formula, symmetry, system, functional, d_NN(Zr) in the bulk [Å], Löwdin charge of Zr in the bulk [e]
Mo, Im-3m, "Zr on Mo's site at the 1/2⟨111⟩ 71° mixed dislocation, Burgers vector 1/2⟨111⟩, line along ⟨111⟩, glide plane (110), one defect per 8.1 Å of line", DFT-PBEsol, 2.76, -0.11